Q: What does HISS give for amorphous indium aluminum zinc oxide (In:Al:Zn = 3:1:2 in atomic ratio) with interstitial hydrogen (Fermi energy at EC, chemical potential set by ½H2) (remark: a learned potential made the glass; the activation energy is too high, to judge by measurements on In-Ga-Zn oxides)?
A: The sample-to-sample standard deviation of the sum of the lowest formation energy and the long-range migration barrier, charge state +1 is 0.07 eV.